Calculated properties

α-cristobalite SiO2(101) with 4.9 single silanols per nm², band of the Ru-O stretch of OH bonded to Ru (mixed with the Ru-O stretch of O bonded to Ru and Si; one mode per cell) at the reacting site after the step O-Ru(C5H5)* + H2O + H2O → O-Ru(OH)* + CpH + H2O (earlier: RuCp2 binds at O-H and loses Cp as CpH), 1.6 nm² cell
functional: GGA-PBEsol
remark: the product may have lower forms
mean length of the stretching bonds: 1.941 Å